half-Heusler HfIrAs (F-43m)
functional: HSE12s
m_e*: 0.07 m_0

In1 K1 Mg2 S4 (I-42m)
functional: TASK
m_e*: 0.42 m_0

H6 Mg2 Sr1 (P4/mmm)
functional: r2SCAN
m_e*: 0.48 m_0

As2 Ga4 P1 Sb1 (Amm2)
functional: r2SCAN+rVV10
remark: doubtful: the gap is so narrow that the bands may be inverted
m_e*: 0.05 m_0

C7 Ge3 Si4 (R3m)
functional: r2SCAN+rVV10+SOC
m_e*: 0.43 m_0

Cl1 F2 K1 (R-3m)
functional: MS1
m_e*: 1.28 m_0

Mg5 Se1 Te4 (I-4m2)
functional: r2SCAN+D3(BJ)
m_e*: 0.26 m_0

Hf1 O8 Si1 Sn2 (Cmmm)
functional: PBEsol
m_e*: 0.29 m_0

BeCd3HgTe5 (P1)
functional: PBEsol
m_e*: 0.07 m_0

Ba1 Lu2 Se4 (Fd-3m)
functional: r2SCAN+D3(BJ)-ATM
m_e*: 0.50 m_0

HfPt2S2Se4 (C2/m)
functional: r2SCAN+D3(BJ)
remark: doubtful
m_e*: 0.74 m_0

As1 O8 V1 Y2 (I-4m2)
functional: r2SCAN
m_e*: 2.19 m_0

Hg1 Li2 Se4 Si1 (I-42m)
functional: r2SCAN+SOC
m_e*: 0.19 m_0

Cs3ReO4 (I-42m)
functional: LDA
remark: doubtful
m_e*: 1.61 m_0

Br1 F2 Li1 (R-3m)
functional: PBEsol
m_e*: 0.82 m_0

O4 Si1 Sn1 (P2/c)
functional: BEEF-vdW
m_e*: 0.27 m_0

Au1 Cs1 Te2 Zn1 (Cmme)
functional: HSE06
remark: doubtful
m_e*: 0.34 m_0

Mg3Zn2Se5 (C2/m)
functional: PBEsol
m_e*: 0.26 m_0

barium aluminum tantalate (Fm-3m)
functional: PBEsol
m_e*: 0.84 m_0

Cd1 Ga1 Sc1 Se2 Te2 (C2)
functional: PBEsol
m_e*: 0.57 m_0

Sn4PbSeTe4 (R3m)
functional: r2SCAN+rVV10
remark: doubtful: the gap is so narrow that the bands may be inverted
m_e*: 0.17 m_0

Br3 Ca2 F1 (Pn-3m)
functional: HSE06
m_e*: 0.39 m_0

In2Ga2AlN5 (R3m)
functional: LDA
m_e*: 0.10 m_0

BaSiF6 (Fm-3m)
functional: r2SCAN+D4
m_e*: 0.63 m_0

Li2SrSe2 (P-3m1)
functional: r2SCAN
m_e*: 0.62 m_0

Ge3 Hf1 N8 Si2 (C2/m)
functional: r2SCAN
m_e*: 0.27 m_0

Al3 Ga1 In4 O12 (P-1)
functional: r2SCAN+rVV10
m_e*: 0.27 m_0

Ag3 Hf1 Na1 Se4 (P-43m)
functional: PBEsol
m_e*: 0.24 m_0

Ag1 O2 S2 V1 Zn1 (C2)
functional: PBEsol+U
m_e*: 1.27 m_0

Cd2SnS4 (I-42m)
functional: TASK
m_e*: 0.36 m_0

InGa3Bi4S4 (P1)
functional: r2SCAN+D3(BJ)
m_e*: 0.34 m_0

Al4 In3 Sb7 (R3m)
functional: HISS+SOC
remark: doubtful
m_e*: 0.21 m_0